Simulation summary

Crystal & Space group & Case & Theory & Remark & Result \\
\hline
cubic TiRh₂Zn & Fm-3m, No. 225 & - & AM05 & - & density of states within about 0.2 eV of the Fermi level 0.154 states/eV per atom; mean Fermi velocity 4.569 10⁵ m/s \\
tetragonal Ca₃ZnAg₂ & P4/mmm, No. 123 & - & TM & - & density of states within about 0.2 eV of the Fermi level 0.770 states/eV per atom \\
orthorhombic TiIr & Cmmm, No. 65 & +1.5% equibiaxial strain in (001), other strain components zero & GGA-PBEsol & - & density of states within about 0.2 eV of the Fermi level 0.788 states/eV per atom; mean Fermi velocity 3.591 10⁵ m/s; energy relative to the unstrained cell 11.26 meV/atom; mean in-plane stress, positive in tension 7.982 GPa \\
tetragonal Sc₂Te & I4/mmm, No. 139 & biaxial ε_∥ = +1.5%, (001) plane & HISS & - & density of states within about 0.2 eV of the Fermi level 0.809 states/eV per atom; energy relative to the unstrained cell 4.775 meV/atom; mean in-plane stress, positive in tension 2.135 GPa \\
Zr2AuCu & Pmm2 & - & GGA-PBEsol & - & density of states within about 0.2 eV of the Fermi level 1.030 states/eV per atom; mean Fermi velocity 2.943 10⁵ m/s; Drude plasma energy (mean over directions) 4.397 eV; resistivity times mean free path, ρλ (mean over directions) 9.970 10⁻¹⁶ Ω m² \\
orthorhombic Mn₅Pt & Cmmm, No. 65 & - & PBEsol+SOC & doubtful & density of states within about 0.2 eV of the Fermi level 1.572 states/eV per atom; largest spin moment on one atom 0.523 μB; largest orbital moment on one atom, in size 0.014 μB \\
orthorhombic YCuAg & Cmcm, No. 63 & - & r²SCAN & - & density of states within about 0.2 eV of the Fermi level 0.579 states/eV per atom; Drude plasma energy (mean over directions) 4.602 eV; resistivity times mean free path, ρλ (mean over directions) 13.24 10⁻¹⁶ Ω m² \\
orthorhombic TiWPtAl₃ & Amm2, No. 38 & - & GGA-PBEsol & - & density of states within about 0.2 eV of the Fermi level 0.364 states/eV per atom \\
tetragonal TiMo₅Pt₂ & P-4m2, No. 115 & - & GGA-PBEsol & - & density of states within about 0.2 eV of the Fermi level 1.109 states/eV per atom; shear modulus (Hill average) 97.07 GPa; Young's modulus (Hill average) 259.7 GPa; elastic constant C11 489.8 GPa; elastic constant C12 166.5 GPa; elastic constant C13 159.5 GPa \\
cubic Ni₂CuIn & Fm-3m, No. 225 & - & SCAN & - & density of states within about 0.2 eV of the Fermi level 0.585 states/eV per atom; mean Fermi velocity 5.084 10⁵ m/s; energy relative to the I4/mmm structure 24.27 meV/atom \\
orthorhombic BaPtAu₄ & Cmmm, No. 65 & P = 1 GPa & HISS & - & density of states within about 0.2 eV of the Fermi level 0.247 states/eV per atom \\
tetragonal Ti₃Mn₂Pd & P4/mmm, No. 123 & keeping the Hf₃Mn₂Pd lattice & HSE & - & density of states within about 0.2 eV of the Fermi level 0.186 states/eV per atom \\
IrAgCuGa & F-43m & - & HSEsol+SOC & - & density of states within about 0.2 eV of the Fermi level 0.292 states/eV per atom; mean Fermi velocity 8.621 10⁵ m/s \\
cubic LiRhAl₂ & Fm-3m, No. 225 & - & HSE & - & density of states within about 0.2 eV of the Fermi level 0.303 states/eV per atom; mean Fermi velocity 10.01 10⁵ m/s \\
CdBePH & P3m1 & - & r²SCAN & - & density of states within about 0.2 eV of the Fermi level 0.133 states/eV per atom \\
In2SnBi2 & C2/m & - & HSE & doubtful & density of states within about 0.2 eV of the Fermi level 0.326 states/eV per atom \\
Au3GaAlSb5 & R3m & - & GGA-PBEsol & - & density of states within about 0.2 eV of the Fermi level 0.514 states/eV per atom \\
SrPt2Cd3 & P6/mmm & - & WC & - & density of states within about 0.2 eV of the Fermi level 0.378 states/eV per atom \\
monoclinic RhCuTe₄ & P2/m, No. 10 & uniaxially strained by +0.8% along [100] & MS-B86bl & - & density of states within about 0.2 eV of the Fermi level 0.325 states/eV per atom \\
trigonal Fe₇Al₂ & P-3m1, No. 164 & biaxial ε_∥ = +3.6%, (0001) plane & optB88-vdW & - & density of states within about 0.2 eV of the Fermi level 0.750 states/eV per atom; spin polarisation near the Fermi level -25.01 %; largest spin moment on one atom 2.423 μB \\
Nb2V3Fe & R-3m & -3% biaxial strain in the (0001) plane & HSE & doubtful: the k-mesh, or the interpolation on it, may be too coarse & density of states within about 0.2 eV of the Fermi level 0.552 states/eV per atom \\
YScB4 & P6/mmm & - & HSE & - & density of states within about 0.2 eV of the Fermi level 0.228 states/eV per atom; shear modulus (Hill average) 189.3 GPa; Young's modulus (Hill average) 423.0 GPa; elastic constant C11 456.1 GPa; elastic constant C12 42.29 GPa; elastic constant C13 68.20 GPa \\
hexagonal PdIrGe & P6₃mc, No. 186 & - & HISS & - & density of states within about 0.2 eV of the Fermi level 0.287 states/eV per atom \\
trigonal Zr₃S₂Se₄ & P-3m1, No. 164 & keeping the Pt₃S₂Se₄ lattice & TM & - & density of states within about 0.2 eV of the Fermi level 0.175 states/eV per atom \\